Simulation summary

At the vdW-DF3-opt1 level, I_Te (site 1 of 4) in MoTiTe4 in No. 164 (1 in 24) shows a N(E) within ~0.4 eV of EF of 0.421 states/eV per atom.

According to OFR2, a neutral N interstitial in Sc3Ni7B2 in C2/m (36-atom cell) has a N(E) within ~0.4 eV of EF of 0.538 states/eV per atom.

At the DFT (PBEsol) level, As_S (site 5 of 6) in VWS3Te in No. 156 (1 in 18) shows a N(E) within ~0.4 eV of EF of 0.368 states/eV per atom, a spin polarization ratio near the Fermi energy of -11.96 %, a M_tot per cell of 2.365 μ_B and a highest spin moment of any atom of 0.863 μ_B.

According to optB88-vdW, N_i (q = 0) in AgPt12Mg3 in No. 123 (32-atom cell) has a N(E) within ~0.4 eV of EF of 0.715 states/eV per atom.

At the r2SCAN+SOC level, HfZrSe2Te2 in P-3m1 shows a N(E) within ~0.4 eV of EF of 0.174 states/eV per atom.

According to HSE06 hybrid DFT, a neutral Ir vacancy (11-fold site) in Zr2Ir3In2 in R-3m (28-atom cell) has a N(E) within ~0.4 eV of EF of 0.244 states/eV per atom.

At the r2SCAN meta-GGA level, Zr13V2Ni12Al3 in Pm (far pair) shows a N(E) within ~0.4 eV of EF of 0.756 states/eV per atom, a spin polarization ratio near the Fermi energy of 2.21 %, a M_tot per cell of 3.747 μ_B and a highest spin moment of any atom of 2.366 μ_B.

At the HSE06 hybrid DFT level, Ga4Pd3PtSr2 in No. 115 shows a N(E) within ~0.4 eV of EF of 0.404 states/eV per atom.

At the HSE06 hybrid DFT level, V_Mo (q = 0) (site 1 of 4) in Mo3Ta in No. 123 (32-atom cell) shows a N(E) within ~0.4 eV of EF of 0.501 states/eV per atom.

According to r2SCAN meta-GGA, Ni6Au2Pd3Mn in No. 25 has a N(E) within ~0.4 eV of EF of 0.896 states/eV per atom, a spin polarization ratio near the Fermi energy of -63.28 % and a highest spin moment of any atom of 3.726 μ_B.

At the HSE06 hybrid DFT level, theta-Al2Cu in I4/mcm shows a N(E) within ~0.4 eV of EF of 0.288 states/eV per atom.

According to SCAN+rVV10, Ta_Y in NiYGe in No. 62 (1 in 8) has a N(E) within ~0.4 eV of EF of 0.506 states/eV per atom.